Simulation summary

We ran DD-PBE0 on HSE06 geometries on a native O interstitial in bixbyite In₂O₃ (charge +1, spin 1/2, about C1 symmetry, nucleus: In with 6 O at 2.08 to 2.21 Å, 3.15 Å from the atom with the most spin) (remark: the isotropic part lacks core polarization) and found that its isotropic ¹¹⁵In hyperfine coupling a is -25.7 MHz and its axial ¹¹⁵In hyperfine coupling b (A∥ = a + 2b) is -0.36 MHz.